{"compound": "SnMg2AgSe4", "space_group": "I-42m, no. 121", "method": "r2SCAN+rVV10", "m(Sn) [Bohr magnetons]": 0.12, "m(Se) [Bohr magnetons]": 0.10}
{"compound": "C13H10N2O4", "space_group": "P21", "method": "r2SCAN+rVV10", "energy separation ΔE to the next valence band [eV]": 0.04}
{"compound": "Sr4Sb2O9", "space_group": "P21/c", "method": "r2SCAN shifted to the HSE06 gap", "long-wavelength refractive index": 1.88, "high-frequency dielectric constant ε_∞": 3.53, "refractive index at 589 nm": 1.91, "birefringence in the long-wavelength limit": 0.013, "birefringence at a wavelength of 589 nm": 0.015, "constringence": 36}
{"compound": "Ga2In2Mg7", "space_group": "C2/m, no. 12", "method": "r2SCAN", "maximum ρλ over the transport axes [×10⁻¹⁶ Ω m²]": 18.1}